* KBiF4 in P4/mmm, No. 123: r2SCAN magnetic moment per atom 0.0 Bohr magnetons per atom
* LaWO4Cl in Pnma, No. 62: r2SCAN+rVV10 magnetic moment per atom 0.0 Bohr magnetons per atom
* ScMg2 in Cmcm, No. 63: r2SCAN (remark: the magnetic order is undecided) magnetic moment per atom 0.2 Bohr magnetons per atom
* Be3Te2Br2 in I-42d, No. 122: r2SCAN+rVV10 magnetic moment per atom 0.0 Bohr magnetons per atom
* Mg5Cu3Sb5 in P3m1, No. 156: r2SCAN magnetic moment per atom 0.0 Bohr magnetons per atom
* Yb2Pd2Cd in P4/mbm, No. 127: r2SCAN+rVV10 (remark: the magnetic order is undecided) magnetic moment per atom 0.1 Bohr magnetons per atom
* ThInPo in P-3m1: r2SCAN magnetic moment per atom 0.0 Bohr magnetons per atom
* Tl2Cd3Br8 in R-3m, No. 166: r2SCAN+rVV10 magnetic moment per atom 0.0 Bohr magnetons per atom
* K2ZnP2O7 in C2, No. 5: r2SCAN magnetic moment per atom 0.0 Bohr magnetons per atom
* Na2Tl2OBr2 in I4/mmm, No. 139: rev-vdW-DF2 magnetic moment per atom 0.0 Bohr magnetons per atom
* K2ZrO3 in Cmcm, No. 63: r2SCAN magnetic moment per atom 0.0 Bohr magnetons per atom
* SnO in P2_13, No. 198: r2SCAN magnetic moment per atom 0.0 Bohr magnetons per atom